[ωB97M-V/SMD//B3LYP-D4 with no outer waters and a literature proton hydration energy] the aqueous equilibrium [Sb(OH)6]⁻ + Cl⁻ + H⁺ ⇌ [SbCl(OH)5]⁻ + H2O (remark: not checked against measurements, and ωB97M-V/SMD's mean absolute error on binding constants is 8.1 log units): log10 of the equilibrium constant at 25 °C = 7.3, standard Gibbs energy of reaction at 25 °C = -41.4 kJ/mol
[PBE0-D3(BJ)/SMD//B3LYP-D4 with 12 explicit outer waters] the aqueous equilibrium [VO2(H2O)4]⁺ + H4SiO4 ⇌ [VO(H3SiO4)(OH)(H2O)3]⁺ + H2O, ligand, in any protonation state: silicate (remark: not checked against measurements, and ωB97M-V/SMD's mean absolute error on binding constants is 1.8 log units): log10 of the equilibrium constant at 25 °C = -3.0
[ωB97M-V/SMD//B3LYP-D4 with no outer waters] ligand exchange between [Ge(OH)5]⁻ and C2H4O2 yielding [Ge(C2H3O2)(OH)4]⁻ and H2O in aqueous solution, ligand, in any protonation state: acetate (remark: not checked against measurements, and ωB97M-V/SMD's mean absolute error on binding constants is 8.1 log units): log10 of the equilibrium constant at 25 °C = 4.7, standard Gibbs energy of reaction at 25 °C = -27.1 kJ/mol
[ωB97M-V/C-PCM//B3LYP-D4 with no outer waters] [Ge(OH)6]²⁻ + H2O2 ⇌ [Ge(HO2)(OH)5]²⁻ + H2O in water, ligand, in any protonation state: peroxide (remark: not checked against measurements, and ωB97M-V/SMD's mean absolute error on binding constants is 8.1 log units): log10 of the equilibrium constant at 25 °C = 5.1
[LC-ωPBE-D3(BJ)/SMD//B3LYP-D4 with no outer waters] reaction [NbO(OH)3(H2O)2] + H4SiO4 ⇌ [NbO(H3SiO4)(OH)2(H2O)2] + H2O in aqueous solution, ligand, in any protonation state: silicate (remark: not checked against measurements, and ωB97M-V/SMD's mean absolute error on binding constants is 8.1 log units): log10 of the equilibrium constant at 25 °C = 3.3
[LC-ωPBE-D3(BJ)/SMD//B3LYP-D4 with no outer waters and a literature proton hydration energy] the aqueous equilibrium [TiCl(OH)3(H2O)2] + Cl⁻ + H⁺ ⇌ [TiOCl2(H2O)3] + H2O (remark: not checked against measurements, and ωB97M-V/SMD's mean absolute error on binding constants is 8.1 log units; a structure keeps a stray imaginary mode): log10 of the equilibrium constant at 25 °C = 8.8
[PBE0-D3(BJ)/SMD//B3LYP-D4 with no outer waters] reaction of [VOF2(H2O)3]⁺ with HF in water to give [VOF2(HF)(H2O)2]⁺ and H2O (remark: not checked against measurements, and ωB97M-V/SMD's mean absolute error on binding constants is 8.1 log units): log10 of the equilibrium constant at 25 °C = -4.4
[ωB97M-V/SMD//B3LYP-D4 with 12 explicit outer waters] reaction [Hf(OH)4(H2O)2] + NH2OH ⇌ [Hf(NH2O)(OH)3(H2O)2] + H2O in aqueous solution, ligand, in any protonation state: hydroxylamine (remark: not checked against measurements, and ωB97M-V/SMD's mean absolute error on binding constants is 1.8 log units): log10 of the equilibrium constant at 25 °C = 5.6, standard Gibbs energy of reaction at 25 °C = -31.9 kJ/mol